First-principles data

- C10H18I2O4Sn [C2/c]: r2SCAN+rVV10 electron mass parallel to the b-axis 8.5 m_e, effective mass of electrons at an angle of 21° to [101] 13 m_e, me* at 22° from c 31 m_e
- monoclinic ZnAl2Se2S2 [C2]: r2SCAN me* at 2° from a 0.21 m_e, electron effective mass in a direction tilted 2 degrees from the perpendicular to the ab plane 0.38 m_e, electron mass parallel to the b-axis 0.45 m_e
- tetragonal Pb(PF6)2 [P-4m2]: r2SCAN+rVV10 in-plane (ab) electron effective mass 0.97 m_e, electron effective mass along c 13 m_e
- hexagonal NaZnAsO4 [P63]: r2SCAN in-plane (ab) electron effective mass 0.41 m_e, electron effective mass along c 0.46 m_e
- monoclinic Ca2AlMoO5 [Cc]: r2SCAN+U electron effective mass at 16° from the normal to the bc plane 0.40 m_e, me* at 16° from c 0.57 m_e, electron mass parallel to the b-axis 0.61 m_e
- BaAg2Se2 [P-3m1]: r2SCAN+rVV10 in-plane (ab) electron effective mass 0.15 m_e, electron effective mass along c 0.19 m_e
- monoclinic Tl3Ni2PaO6 [C2/m]: r2SCAN+U effective electron mass in the a direction 0.28 m_e, electron mass parallel to the b-axis 0.36 m_e, effective mass of electrons along the ab-plane normal 5.2 m_e
- monoclinic Na3Ce2ZrSe6 [C2/m]: r2SCAN+rVV10 effective mass of electrons at an angle of 6° to [10−1] 0.59 m_e, electron mass parallel to the b-axis 0.90 m_e, effective mass of electrons at an angle of 6° to [101] 0.96 m_e
- Cd2Sn2As3P [C2]: r2SCAN+rVV10 electron effective mass at 5° from the normal to the bc plane 0.024 m_e, me* at 5° from c 0.032 m_e, electron mass parallel to the b-axis 0.034 m_e
- LiPbGaF6 [P312]: r2SCAN in-plane (ab) electron effective mass 0.84 m_e, electron effective mass along c 0.75 m_e
- Tl3Bi3PaSe8 [R-3m]: r2SCAN+rVV10 in-plane (ab) electron effective mass 0.49 m_e, electron effective mass along c 0.35 m_e
- C12H8O4 [C2/c]: r2SCAN+rVV10 electron mass parallel to the b-axis 1.2 m_e, effective mass of electrons at an angle of 4° to [10−1] 3.0 m_e, effective mass of electrons at an angle of 30° to [101] 7.1 m_e
- 2H-VS2 [P63/mmc]: r2SCAN+rVV10 in-plane (ab) electron effective mass 1.3 m_e, electron effective mass along c 29 m_e
- monoclinic K3PmTb2Te6 [C2/m]: r2SCAN+rVV10 electron mass parallel to the b-axis 0.41 m_e, effective electron mass in the a direction 0.41 m_e, effective mass of electrons along the ab-plane normal 0.72 m_e
- monoclinic Sr6P2NBr3 [C2/m]: r2SCAN+rVV10 effective mass of electrons at an angle of 11° to [10−1] 0.50 m_e, effective mass of electrons at an angle of 8° to [101] 0.54 m_e, electron mass parallel to the b-axis 0.60 m_e
- orthorhombic Tl5Br4Cl [Immm]: r2SCAN+rVV10 effective electron mass in the a direction 0.33 m_e, electron effective mass along c 0.34 m_e, electron mass parallel to the b-axis 0.35 m_e
- monoclinic Li4MgPoO6 [C2]: r2SCAN effective mass of electrons at an angle of 10° to [101] 0.62 m_e, electron mass parallel to the b-axis 0.73 m_e, effective mass of electrons at an angle of 10° to [10−1] 1.1 m_e
- orthorhombic NaSmSiO4 [Pnma]: r2SCAN electron effective mass along c 0.52 m_e, effective electron mass in the a direction 0.54 m_e, electron mass parallel to the b-axis 0.57 m_e
- Na3Ca3GaP4 [P63mc]: r2SCAN in-plane (ab) electron effective mass 0.37 m_e, electron effective mass along c 0.46 m_e
- rhombohedral Li2SrZnF6 [R3]: r2SCAN in-plane (ab) electron effective mass 0.63 m_e, electron effective mass along c 0.60 m_e
- Li5PtO4 [P-1]: r2SCAN electron effective mass in a direction tilted 13 degrees from the perpendicular to the ab plane 14 m_e, effective electron mass at 16° to the b* axis 18 m_e, me* at 19° from a 32 m_e
- triclinic RbIn2TiBr6 [P-1]: r2SCAN+U+rVV10 me* at 4° from b 2.1 m_e, me* at 23° from c 5.0 m_e, electron effective mass at 12° from the normal to the bc plane 9.3 m_e
- Rb7O2I3 [Cmmm]: r2SCAN+rVV10 electron effective mass along c 0.30 m_e, effective electron mass in the a direction 0.36 m_e, electron mass parallel to the b-axis 0.39 m_e
- YAm2TaO6 [P21/c]: r2SCAN electron mass parallel to the b-axis 0.67 m_e, me* at 17° from a 1.1 m_e, electron effective mass in a direction tilted 17 degrees from the perpendicular to the ab plane 2.0 m_e
- monoclinic Tl2ThTe3 [C2/m]: r2SCAN+rVV10 [10−1]-direction electron mass 1.3 m_e, effective mass of electrons at an angle of 2° to [101] 2.0 m_e, electron mass parallel to the b-axis 2.9 m_e
- C6H5N3O2 [P212121]: r2SCAN+rVV10 electron effective mass along c 4.1 m_e, effective electron mass in the a direction 8.1 m_e, electron mass parallel to the b-axis 16 m_e
- α-BaCu2Se2: r2SCAN electron mass parallel to the b-axis 0.18 m_e, electron effective mass along c 0.25 m_e, effective electron mass in the a direction 0.83 m_e
- orthorhombic CsZnAcF6 [Imma]: r2SCAN effective electron mass in the a direction 0.48 m_e, electron effective mass along c 0.50 m_e, electron mass parallel to the b-axis 0.51 m_e
- tetragonal Cs2MgSnS4 [I-4]: r2SCAN+rVV10 in-plane (ab) electron effective mass 0.53 m_e, electron effective mass along c 0.65 m_e
- CsAgZrSe2S [P21/m]: r2SCAN+rVV10 electron mass parallel to the b-axis 0.39 m_e, electron effective mass at 8° from the normal to the bc plane 1.7 m_e, me* at 8° from c 4.2 m_e
- ScHBrCl [P-6m2]: r2SCAN+rVV10 in-plane (ab) electron effective mass 3.1 m_e, electron effective mass along c 36 m_e
- orthorhombic KCuPu2Te4 [Cmcm]: r2SCAN+rVV10 effective electron mass in the a direction 9.0 m_e, electron effective mass along c 11 m_e